According to rigid-ion Morse (force field), ordered Ge0.5Si0.5O2 (space group Cmmm, No. 65) (-2% uniaxial strain along [100]) has a volume of 9 Å³/atom.
According to DFT-PBE, RuCS (space group Pmn2_1, No. 31) (-2.4% biaxial strain in the (100) plane) has a lattice constant a of 2.906 Å, a lattice constant b of 5.310 Å, a lattice constant c of 4.482 Å, a density of 6.969 g/cm³, a mean distance to the nearest neighbour of 1.836 Å and a shortest distance from S to its first shell of neighbours of 1.737 Å.
At the GFN1-xTB (tight binding) level, GeSi4C5 (space group I-4m2) (+2.4% biaxial strain in the (001) plane, other dimensions held) shows a theoretical band gap of 2.1 eV.
At the PET-OMat-S (machine-learned potential) level, CuPt-ordered GaAlAs2 (space group R3m) (+3% uniaxial strain along [1-100]) shows a volume of 24 Å³/atom.
According to DFT (r2SCAN), AlBNP (space group P3m1, No. 156) has a theoretical band gap of 1.6 eV.
At the DFT-PBE level, PtNiAl (space group P3m1, No. 156) shows a volume of 14 Å³/atom.
At the DFT-PBEsol level, Li3V3NbO8 (space group C2/m, No. 12) (-3% biaxial strain in the (001) plane) shows a longest distance from O to its first shell of neighbours of 2.099 Å and a strain normal to the (001) plane of 1.513 %.
According to PET-OMat-S (machine-learned potential), CaCdGeSe3 (space group P-6, No. 174) has an elastic constant C11 of 59.94 GPa, an elastic constant C12 of 47.33 GPa, an elastic constant C13 of 14.47 GPa, an elastic constant C33 of 85.75 GPa and an elastic constant C44 of -3.09 GPa.